DFT results

Ca3Fe2O5I2 [I4/mmm] was studied in MACE-MPA-0 (machine-learned potential), where its atomic volume equals 20.0 Å3/atom.
Within PET-OMat-S (machine-learned potential), ordered In0.6Ga0.4As [C2] is found to have an atomic volume of 27.2 Å3/atom.
Pb2TeS [P4/mmm] was studied in DFT (PBEsol), where its atomic volume equals 29.9 Å3/atom.
Within hybrid DFT (HSE06), Ag5Ge [R32] is found to have an atomic volume of 17.6 Å3/atom.